| crystal | case | functional | remark | result |
|---|---|---|---|---|
| hydroxylated α-cristobalite SiO₂(101) surface with a single-silanol density of 4.9 OH/nm² | etch step (*NH)2(*O)SiF + HCl(g) → (*NH)(*O)SiClF···*NH2 (HCl adding across the Si-N back bond; NH in place of two of the site's O neighbours), 1.63 nm² cell | HSE06-D3(BJ)//r2SCAN+rVV10 | r2SCAN+rVV10 missed its lab check on barriers; the saddle covers only part of the step | barrier height measured from the adsorbed state 0.58 eV; E_TS − E_separated reactants 0.19 eV; E_a,rev 0.24 eV |
| H-covered Si(001)-2×1 with rebonded SB steps | reaction SnH4(g) + H* → SnH3* + H2(g) (exchange with a surface group; the two bonds swap partners) at a surface Si atom that is rebonded to a step, 4.73 nm² cell | rev-vdW-DF2//r2SCAN+rVV10 | not checked against measurements; a lower path may exist | ΔE‡ (from the adsorbed state) 2.05 eV; E_TS − E(separated reactants) 1.81 eV; E_a,rev (from adsorbed products) 2.33 eV; energetic span of the reaction path, desorption included (largest rise from any state to a later one) 2.05 eV |
| otherwise clean Ge(001)-2×1 under +1.5% in-plane strain | reaction Cl* + H* → HCl(g) (recombinative desorption) at the two atoms of one dimer (Ge-Cl and Ge-H), 2.64 nm² cell | rev-vdW-DF2//r2SCAN+rVV10 | r2SCAN+rVV10 missed its lab check on barriers | reaction barrier 1.37 eV; E_a,rev (from adsorbed products) 0.02 eV; energetic span of the reaction path, desorption included (largest rise from any state to a later one) 1.60 eV |
| β-Si₃N₄(0001) slab carrying 6.0 OH and 6.0 NH surface groups per nm² | reaction O-H* + Ru(dmbd)(CO)3 → O-Ru(CO)3(dmbd·H)* (Ru(dmbd)(CO)3 = tricarbonyl(2,3-dimethylbutadiene)ruthenium), 1.50 nm² cell | rev-vdW-DF2//r2SCAN+rVV10 | r2SCAN+rVV10 missed its lab check on barriers; the saddle may be that of another motion; the slab has a lower form | barrier height measured from the adsorbed state 1.18 eV; energy of the transition state with respect to the separated reactants 0.64 eV |
| Si₀.₅Ge₀.₅(100)(2×1) with two Cl per dimer (one on each atom) | etch step (*Ge)2(*GeCl)SiCl + HCl(g) → (*Ge)(*GeCl)SiCl2 + *GeH (HCl breaking the Si-Ge back bond), at the Si that starts bonded to Cl at 2.04, Ge at 2.38, Ge at 2.39 and Ge at 2.46 Å, whose 2.38 Å bond breaks, 1.22 nm² cell | HSE06-D3(BJ)//r2SCAN+rVV10 | r2SCAN+rVV10 missed its lab check on barriers; one random arrangement of the alloy | barrier height ΔE‡ above the adsorbed pre-reaction complex 1.75 eV; energy of the transition state with respect to the infinitely separated reactants 1.57 eV; activation energy of the reverse reaction 1.23 eV; overall forward barrier (maximum energy rise between any two states in reaction order) 1.75 eV |
| adsorbate-free monoclinic HfO₂(1̄11) | reaction Hf(NEtMe)4 → Hf(NEtMe)3* + NEtMe* (dissociative adsorption), 1.31 nm² cell | r2SCAN+rVV10 | this method missed its lab check on barriers; a higher saddle may lie on the way; a lower path may exist; a more strongly bound state lies off this path; crowded by its periodic images; the saddle covers only a later part of the step | ΔE‡ (from the adsorbed state) 0.68 eV; max(E_j − E_i) over all states i and later states j of the reaction path 0.68 eV |